Calculated properties

| Formula | Symmetry | Functional | Calculated bandgap [eV] |
|---|---|---|---|
| Sr2Ca2SnS5 | C2 | hybrid DFT (HSE06) | 2.43 |
| GaMoO4 | C2/m, No. 12 | r2SCAN+D4 | 0.93 |
| MgPdSn | Pnma | DFT (r2SCAN) | 0.00 |
| La2Al | I4/mcm, No. 140 | DFT (r2SCAN) | 0.00 |